First-principles data

crystal	symmetry	case	functional	remark	result
ZnScY2(110) slab	P4mm	9.7 Å film	WC	-	N(E) within ~0.2 eV of EF 1.550 states/eV per atom
Ba2Ca3Ag2	C2/m	-	mBEEF	-	N(E) within ~0.2 eV of EF 0.867 states/eV per atom
WGe2	I4/mmm	(101) surface, 9.2 Å film	LDA	-	N(E) within ~0.2 eV of EF 0.422 states/eV per atom
IrHf2(001) slab	I4/mmm	5.2 Å film	LDA	-	N(E) within ~0.2 eV of EF 0.825 states/eV per atom
Bi2Mg6N(111) slab	Fm-3m	15.6 Å film	HSE06	-	N(E) within ~0.2 eV of EF 0.173 states/eV per atom
ordered CoGe0.2Si0.8(110) slab	P4/m	4.5 Å film	HSE06	-	N(E) within ~0.2 eV of EF 0.424 states/eV per atom
Au2YMg2(100) slab	I4/mmm	8.1 Å film	r²SCAN	doubtful	N(E) within ~0.2 eV of EF 0.492 states/eV per atom
GaY6As2(10-10) slab	P-62m	13.6 Å film	HISS	-	N(E) within ~0.2 eV of EF 0.600 states/eV per atom
NiCoCaSi2(100) slab	I-4m2	3.9 Å film	HSE06	doubtful	N(E) within ~0.2 eV of EF 0.443 states/eV per atom
Cu3Pt2(001) slab	P42/m	7.6 Å film	GGA-PBEsol	-	N(E) within ~0.2 eV of EF 0.773 states/eV per atom
AuCu5	P-62m	(10-10) surface, 7.8 Å film	GGA-PBEsol	doubtful	N(E) within ~0.2 eV of EF 0.420 states/eV per atom
BiTeSe4	P2/m	2D form, 4 layers	LDA	-	N(E) within ~0.2 eV of EF 0.439 states/eV per atom
PdAg5	Cmmm	(100) surface, 4.0 Å film	r²SCAN	doubtful	N(E) within ~0.2 eV of EF 0.309 states/eV per atom
Ba3CaMg2	P4/mmm	(101) surface, 8.2 Å film	r²SCAN	-	N(E) within ~0.2 eV of EF 1.115 states/eV per atom
AuPdLaGe2	-	thin (100)-oriented layer, about 9 Å thick (on the ordered crystal's own axes), with Cd for the outermost Au	MS-PBEl	doubtful	N(E) within ~0.2 eV of EF 0.486 states/eV per atom
ordered Ta0.25Nb0.75Ru	P4/mmm	-	HSE06	-	N(E) within ~0.2 eV of EF 0.705 states/eV per atom
ZnPd5(10-10) slab	P-62m	8.2 Å film	GGA-PBEsol	-	N(E) within ~0.2 eV of EF 1.659 states/eV per atom
MoW2Ta	-	thin (010)-oriented layer, about 11 Å thick (on the ordered crystal's own axes), with Ru for the outermost Mo	HSE06	-	N(E) within ~0.2 eV of EF 0.416 states/eV per atom
CsF2(001) slab	I4/mmm	10.7 Å film	r²SCAN	-	N(E) within ~0.2 eV of EF 0.897 states/eV per atom
YMg2As2	-	thin (11-20)-oriented layer, about 11 Å thick (on the ordered crystal's own axes), with Cd for the outermost Mg	TASK	-	N(E) within ~0.2 eV of EF 0.265 states/eV per atom
LaCu2P2	P4/nmm	(100) surface, 8.4 Å film	PBEsol+SOC	-	N(E) within ~0.2 eV of EF 0.224 states/eV per atom
TaZr4N4	I4/m	-	LDA	-	N(E) within ~0.2 eV of EF 0.324 states/eV per atom
NiTa2Ge	P21/m	-	HISS+SOC	-	N(E) within ~0.2 eV of EF 0.518 states/eV per atom
TaZr4C4(100) slab	I4/m	7.3 Å film	GGA-PBEsol	-	N(E) within ~0.2 eV of EF 0.396 states/eV per atom
ordered Mg0.5Zn0.5Ag(110) slab	Fm-3m	4.5 Å film	vdW-DF3-opt2	doubtful	N(E) within ~0.2 eV of EF 0.501 states/eV per atom
Al2AgCo	Fm-3m	-	TASK	-	N(E) within ~0.2 eV of EF 0.539 states/eV per atom; average band velocity magnitude at EF 5.530 10⁵ m/s
YScRhPt	P4mm	(110) surface, 11.7 Å film	HSE12s	doubtful	N(E) within ~0.2 eV of EF 0.435 states/eV per atom
Au4Mn3	I4/mmm	-	r²SCAN	not the ground state	N(E) within ~0.2 eV of EF 0.283 states/eV per atom; spin polarization P close to the Fermi level -5.78 %; Voigt–Reuss–Hill shear modulus 28.16 GPa; polycrystalline Young's modulus (Hill) 78.22 GPa; elastic stiffness c11 127.1 GPa; elastic stiffness c12 123.3 GPa
Ca2W2N5	C2/m	(001) surface, 22.8 Å film	r2SCAN+D3(BJ)	-	N(E) within ~0.2 eV of EF 0.253 states/eV per atom
CoFeTe4	P2/m	2D form, 2 layers	r2SCAN+rVV10	-	N(E) within ~0.2 eV of EF 0.403 states/eV per atom; spin polarization P close to the Fermi level -15.70 %; largest local spin magnetic moment μ_spin 2.301 μB
InPd7Ge2	I4/mmm	-	r²SCAN	-	N(E) within ~0.2 eV of EF 0.288 states/eV per atom
Zn6NiIrBa2	R-3m	-	HISS	-	N(E) within ~0.2 eV of EF 0.197 states/eV per atom